DFT results

CaBe2F6 (C2) | HSE06 | formation enthalpy: -3.61 eV/atom
CdPt₂Lu (I4/mmm) | r2SCAN | formation enthalpy: -0.93 eV/atom
Zn₅Te₄S (R3m) | r2SCAN | formation enthalpy: -0.60 eV/atom
ReWTa (Cmmm) | r2SCAN | formation enthalpy: -0.29 eV/atom
AgCsTe (P4/nmm) | r2SCAN | formation enthalpy: -0.74 eV/atom
Li2BaSn (P63mc) | r2SCAN | formation enthalpy: -0.52 eV/atom
Pt₂CsO₄ (I4₁/a) | PBEsol | formation enthalpy: -0.79 eV/atom
Sn2P2S6 (Pc) | r2SCAN+rVV10 | formation enthalpy: -0.40 eV/atom
Cu₃Sc₂Si (P6₃/mmc) | r2SCAN | formation enthalpy: -0.46 eV/atom
Mn₃GeO₆ (R3) | PBE | formation enthalpy: -1.57 eV/atom
TaCrOF₅ (P1) | r2SCAN+U | formation enthalpy: -3.17 eV/atom
V₂TiC₃ (P3̄m1) | r2SCAN | formation enthalpy: -0.69 eV/atom
Bi₃La₄Ca₂ (I4/mmm) | r2SCAN | formation enthalpy: -0.92 eV/atom
NaGaCr2O8 (C2/m) | r2SCAN | formation enthalpy: -1.93 eV/atom
Na₂AcCmTe₄ (I4̄m2) | r2SCAN | formation enthalpy: -1.56 eV/atom
KBeB2N3 (R-3c) | r2SCAN | formation enthalpy: -1.19 eV/atom
Tl₄CsBrF₄ (P2/m) | PBEsol | formation enthalpy: -1.61 eV/atom
K3Al2H9 (P-3m1) | r2SCAN | formation enthalpy: -0.27 eV/atom
Eu₂PBr (R3̄m) | r2SCAN | formation enthalpy: -1.82 eV/atom
SnZnLi₂S₄ (Pc) | r2SCANh | formation enthalpy: -1.08 eV/atom
VFeF₄ (Cmmm) | r2SCAN+U | formation enthalpy: -2.76 eV/atom
VFe₃MnO₈ (Cm) | r2SCAN | formation enthalpy: -1.86 eV/atom
Mo₂O₁₁P₂ (C2/m) | r2SCAN+U | formation enthalpy: -2.14 eV/atom
ZrSiP₂N₆ (C2/c) | r2SCAN | formation enthalpy: -1.02 eV/atom